DFT results

r2SCAN gives CaAg2Ga [R-3m] a field gradient Vzz (Ca) of -1.27 ×10²¹ V/m², a field gradient's asymmetry (Ca) of 0.00, a quadrupole coupling size (Ca) of 1.26 MHz, a highest NQR line (Ca) of 0.269 MHz, a field gradient Vzz (Ag) of 11.3 ×10²¹ V/m² and a field gradient's asymmetry (Ag) of 0.00. r2SCAN gives Mn2NiCuSb2 [R3m] a field gradient Vzz (Ni) of 0.27 ×10²¹ V/m², a field gradient's asymmetry (Ni) of 0.00, a quadrupole coupling size (Ni) of 1.07 MHz, a highest NQR line (Ni) of 0.537 MHz, a field gradient Vzz (Cu) of -0.04 ×10²¹ V/m² and a field gradient's asymmetry (Cu) of 0.00. r2SCAN predicts that ScAuP2 [P4/nmm] has a field gradient Vzz (Sc) of 1.77 ×10²¹ V/m², a field gradient's asymmetry (Sc) of 0.00, a quadrupole coupling size (Sc) of 9.41 MHz and a highest NQR line (Sc) of 2.02 MHz. r2SCAN predicts that Y6Au2S [P21/c] has a field gradient Vzz (S) of 0.87 ×10²¹ V/m², a field gradient's asymmetry (S) of 0.99, a quadrupole coupling size (S) of 1.47 MHz and a highest NQR line (S) of 0.845 MHz. r2SCAN predicts that Tm2In [P63/mmc] has a field gradient Vzz (In) of 1.73 ×10²¹ V/m², a field gradient's asymmetry (In) of 0.00, a quadrupole coupling size (In) of 32.3 MHz and a highest NQR line (In) of 5.39 MHz. r2SCAN gives InAl2CrS6 [C2/c] a field gradient Vzz (In) of -6.78 ×10²¹ V/m², a field gradient's asymmetry (In) of 0.09, a quadrupole coupling size (In) of 126 MHz, a highest NQR line (In) of 21.1 MHz, a field gradient Vzz (Al) of -1.00 ×10²¹ V/m² and a field gradient's asymmetry (Al) of 0.95. r2SCAN+U predicts that CuIn2GeO6 [P1] has a field gradient Vzz (Cu) of -22.1 ×10²¹ V/m², a field gradient's asymmetry (Cu) of 0.08, a quadrupole coupling size (Cu) of 117 MHz, a highest NQR line (Cu) of 58.8 MHz, a field gradient Vzz (Ge) of -5.38 ×10²¹ V/m² and a field gradient's asymmetry (Ge) of 0.23. r2SCAN gives La2Cu4ZnGe3 [P-4m2] a field gradient Vzz (La) of 6.16 ×10²¹ V/m², a field gradient's asymmetry (La) of 0.69, a quadrupole coupling size (La) of 30.7 MHz, a highest NQR line (La) of 6.24 MHz, a field gradient Vzz (Zn) of -2.39 ×10²¹ V/m² and a field gradient's asymmetry (Zn) of 0.00.